tetragonal rutile tin dioxide, copper substituting for tin (Cu_Sn), charge -1, 2 unpaired electrons, no free-carrier scattering, averaged over directions by r²SCAN + T-matrix and Boltzmann transport (remark: this method missed its lab check on dopants that give free carriers; the defect's scattering is probably a little low; leaves out scattering by the defect's spin or reorientation) -> lattice heat conductivity for 1 × 10¹⁷ defects per cubic centimetre at 300 K 47.1 W m-1 K-1, 300 K lattice thermal conductivity at a defect density of 1E18 cm-3 47.0 W m-1 K-1, 300 K lattice thermal conductivity at a defect density of 1E19 cm-3 46.2 W m-1 K-1, lattice thermal conductivity at 300 K for a defect concentration of 1 × 10²⁰ cm⁻³ 40.3 W m-1 K-1, lattice thermal conductivity at 300 K for a defect concentration of 1 × 10²¹ cm⁻³ 23.3 W m-1 K-1
bixbyite In2O3 (space group Ia-3), Li on In's site, C2-symmetric In site, charge +1, 1 unpaired electron, no free-carrier scattering, 1e20 defects/cm³ by PBEsol (partly with r²SCAN force constants) + T-matrix and Boltzmann transport (remark: the same calculation in r2SCAN missed its lab check on dopants that give free carriers; the defect's scattering is probably a little low; leaves out scattering by the defect's spin or reorientation) -> phonon thermal conductivity kph at 300 K for a Casimir length of 20 nm 2.96 W m-1 K-1, phonon thermal conductivity kph at 300 K for a Casimir length of 100 nm 4.41 W m-1 K-1, phonon thermal conductivity kph at 300 K for a Casimir length of 1000 nm 6.94 W m-1 K-1
hexagonal gallium nitride, bismuth substituting for gallium (Bi_Ga), charge +2, no free-carrier scattering, 1e20 defects/cm³, averaged over directions by PBEsol (partly with r²SCAN force constants) + T-matrix and Boltzmann transport (remark: the same calculation in r2SCAN missed its lab check on dopants that give free carriers; the defect's scattering is probably a little low; from a small supercell, whose images affect the defect strongly) -> lattice thermal conductivity at 300 K with defect scattering from force-constant changes only 156 W m-1 K-1
MgO (space group Fm-3m), interstitial Al, charge +1, no free-carrier scattering by HSE06 (partly with r²SCAN force constants) + T-matrix and Boltzmann transport (remark: the same calculation in r2SCAN missed its lab check on dopants that give free carriers; the defect's scattering is probably a little low) -> lattice heat conductivity for 1 × 10¹⁷ defects per cubic centimetre at 300 K 54.8 W m-1 K-1, 300 K lattice thermal conductivity at a defect density of 1E18 cm-3 54.2 W m-1 K-1, 300 K lattice thermal conductivity at a defect density of 1E19 cm-3 49.3 W m-1 K-1, lattice thermal conductivity at 300 K for a defect concentration of 1 × 10²⁰ cm⁻³ 30.4 W m-1 K-1, lattice thermal conductivity at 300 K for a defect concentration of 1 × 10²¹ cm⁻³ 11.6 W m-1 K-1
4H-silicon carbide, potassium substituting for carbon (K_C), 4H polytype, hexagonal (h) C site, charge +1, 2 unpaired electrons, no free-carrier scattering, 1e20 defects/cm³, averaged over directions by HSE06 (partly with r²SCAN force constants) + T-matrix and Boltzmann transport (remark: the same calculation in r2SCAN missed its lab check on dopants that give free carriers; the defect's scattering is probably a little low; leaves out scattering by the defect's spin or reorientation; from a small supercell, whose images affect the defect strongly) -> phonon thermal conductivity kph at 300 K for a Casimir length of 20 nm 24.3 W m-1 K-1, phonon thermal conductivity kph at 300 K for a Casimir length of 100 nm 50.7 W m-1 K-1, phonon thermal conductivity kph at 300 K for a Casimir length of 1000 nm 85.7 W m-1 K-1
cubic diamond (carbon), interstitial fluorine (Fᵢ), charge -1, no free-carrier scattering, 1e20 defects/cm³ by r²SCAN + T-matrix and Boltzmann transport (remark: this method missed its lab check on dopants that give free carriers; may not be converged in the phonon mesh; rough, as an atom is too loosely held to be harmonic) -> phonon thermal conductivity at 300 K including only the defect's force-constant perturbation and not its mass 630 W m-1 K-1
zincite (zinc oxide), antimony substituting for zinc (Sb_Zn), charge +2, 1 unpaired electron, no free-carrier scattering, 1e20 defects/cm³, averaged over directions by PBEsol (partly with r²SCAN force constants) + T-matrix and Boltzmann transport (remark: the same calculation in r2SCAN missed its lab check on dopants that give free carriers; the defect's scattering is probably a little low; leaves out scattering by the defect's spin or reorientation) -> lattice thermal conductivity at 300 K with defect scattering from force-constant changes only 24.0 W m-1 K-1
beta-Ga2O3 (space group C2/m), Rh on Ga's site, octahedral Ga site, neutral, 1e20 defects/cm³, axes b < c < a by HSE06 (partly with r²SCAN force constants) + T-matrix and Boltzmann transport (remark: the same calculation in r2SCAN missed its lab check) -> lattice thermal conductivity along the a axis at 300 K 12.0 W m-1 K-1, lattice thermal conductivity along the b axis at 300 K 19.2 W m-1 K-1, lattice thermal conductivity κL along c* at 300 K 16.1 W m-1 K-1
m-hafnia, magnesium substituting for hafnium (Mg_Hf), charge +1, 1 unpaired electron, no free-carrier scattering, 1e20 defects/cm³, axes a < b < c by HSE06 (partly with r²SCAN force constants) + T-matrix and Boltzmann transport (remark: the same calculation in r2SCAN missed its lab check on dopants that give free carriers; the defect's scattering is probably a little low; leaves out scattering by the defect's spin or reorientation; the host's anharmonic force constants fit less well than usual) -> lattice thermal conductivity along the a axis at 300 K 9.52 W m-1 K-1, lattice thermal conductivity along the b axis at 300 K 9.71 W m-1 K-1, lattice thermal conductivity κL along c* at 300 K 8.27 W m-1 K-1
zinc blende aluminum phosphide, interstitial nickel (Niᵢ), neutral by HSE06 (partly with r²SCAN force constants) + T-matrix and Boltzmann transport (remark: the same calculation in r2SCAN missed its lab check; rough, as an atom is too loosely held to be harmonic) -> lattice heat conductivity for 1 × 10¹⁷ defects per cubic centimetre at 300 K 105 W m-1 K-1, 300 K lattice thermal conductivity at a defect density of 1E18 cm-3 103 W m-1 K-1, 300 K lattice thermal conductivity at a defect density of 1E19 cm-3 95.7 W m-1 K-1, lattice thermal conductivity at 300 K for a defect concentration of 1 × 10²⁰ cm⁻³ 64.2 W m-1 K-1, lattice thermal conductivity at 300 K for a defect concentration of 1 × 10²¹ cm⁻³ 22.8 W m-1 K-1
wurtzite InN (space group P63mc), interstitial O, charge +1, 1 unpaired electron, no free-carrier scattering, 1e20 defects/cm³, averaged over directions by HSE06 (partly with r²SCAN force constants) + T-matrix and Boltzmann transport (remark: the same calculation in r2SCAN missed its lab check on dopants that give free carriers; the defect's scattering is probably a little low; leaves out scattering by the defect's spin or reorientation; from a small supercell, whose images affect the defect strongly; rough, as an atom is too loosely held to be harmonic) -> phonon thermal conductivity kph at 300 K for a Casimir length of 20 nm 10.1 W m-1 K-1, phonon thermal conductivity kph at 300 K for a Casimir length of 100 nm 22.0 W m-1 K-1, phonon thermal conductivity kph at 300 K for a Casimir length of 1000 nm 41.0 W m-1 K-1
indium gallium zinc oxide (space group R3m), boron substituting for indium (B_In), ordered model, charge +3, 1 unpaired electron, B relaxed off the site, no free-carrier scattering, 1e20 defects/cm³ by HSE06 (partly with r²SCAN force constants) + T-matrix and Boltzmann transport (remark: the same calculation in r2SCAN missed its lab check on dopants that give free carriers; the defect's scattering is probably a little low; leaves out scattering by the defect's spin or reorientation; the real, disordered material conducts heat much less well) -> κL (⊥ c, 300 K) 17.3 W m-1 K-1, phonon thermal conductivity parallel to the c-axis at T = 300 K 12.4 W m-1 K-1